MgCdSSe in P3m1, (11-20) surface, 12.5 Å film by MS2 => calculated band gap 2.3 eV
Si2N2O in No. 36, (0 1 0) slab, film thickness 11.0 Å by DFT (LDA) => ionisation energy 6.8 eV